DFT results

TlBaLaI6 (P312); r2SCAN; crystal density 3.83 g/cm^3; decomposition energy ΔEd (compound minus competing phases) 55 meV/atom; cohesive energy 3.33 eV/atom
AgGdO2 (R-3m); r2SCAN; crystal density 7.16 g/cm^3; decomposition energy ΔEd (compound minus competing phases) 5 meV/atom; cohesive energy 5.52 eV/atom
F7 Fe2 Tl1 (Pmc2₁); r²SCAN+U; crystal density 5.23 g/cm^3
Ca2AuBi (P4/mmm); PBE; crystal density 7.34 g/cm^3; decomposition energy ΔEd (compound minus competing phases) 58 meV/atom; cohesive energy 3.13 eV/atom; Fermi-level density of states 0.42 per eV per atom
Co1 O4 V1 (C2/m); r²SCAN+U+rVV10; crystal density 4.57 g/cm^3; decomposition energy ΔEd (compound minus competing phases) 40 meV/atom
BiTe (P-3m1); r²SCAN+rVV10; crystal density 8.00 g/cm^3; decomposition energy ΔEd (compound minus competing phases) 3 meV/atom; cohesive energy 2.75 eV/atom; Fermi-level density of states 0.02 per eV per atom [expt.: density 8.16 g/cm³ (tsumoite, measured specific gravity)]
Ag3Co2F7 (C2); r²SCAN+U; crystal density 5.94 g/cm^3; decomposition energy ΔEd (compound minus competing phases) 43 meV/atom
Fe1 Ni1 P4 (P2₁); r2SCAN; crystal density 5.00 g/cm^3; decomposition energy ΔEd (compound minus competing phases) 23 meV/atom; cohesive energy 4.22 eV/atom
caesium perchlorate (P2₁/m); r2SCAN; crystal density 3.32 g/cm^3; decomposition energy ΔEd (compound minus competing phases) 18 meV/atom; cohesive energy 2.97 eV/atom [expt.: CsClO4 (H0_2, Pnma): density 3.327 g/cm³]
iron diantimonide (Pnnm); r2SCAN; crystal density 7.84 g/cm^3 [expt.: density 8.154 g/cm³ (loellingite, 298 K)]
Ge7 Mg6 Ni8 Zn8 (Fm3̄m); r2SCAN; crystal density 6.46 g/cm^3; decomposition energy ΔEd (compound minus competing phases) 192 meV/atom; cohesive energy 3.08 eV/atom; Fermi-level density of states 0.35 per eV per atom
CuTaS3 (Pnma); r²SCAN+rVV10; crystal density 5.58 g/cm^3; decomposition energy ΔEd (compound minus competing phases) 49 meV/atom; cohesive energy 5.21 eV/atom
Au1 Lu1 O2 (R3̄m); r²SCAN+rVV10; crystal density 10.77 g/cm^3; decomposition energy ΔEd (compound minus competing phases) 83 meV/atom; cohesive energy 5.92 eV/atom
Ca1 Cu1 Mg1 (Pnma); r2SCAN; crystal density 3.13 g/cm^3; decomposition energy ΔEd (compound minus competing phases) 17 meV/atom; cohesive energy 2.67 eV/atom; Fermi-level density of states 0.49 per eV per atom
elpasolite-type Cs₂AgInF₆; r2SCAN; crystal density 5.39 g/cm^3; decomposition energy ΔEd (compound minus competing phases) -24 meV/atom; cohesive energy 3.83 eV/atom
Li5 Mn3 N4 (P4̄2m); r2SCAN; crystal density 3.68 g/cm^3; decomposition energy ΔEd (compound minus competing phases) 60 meV/atom; cohesive energy 3.62 eV/atom; Fermi-level density of states 0.20 per eV per atom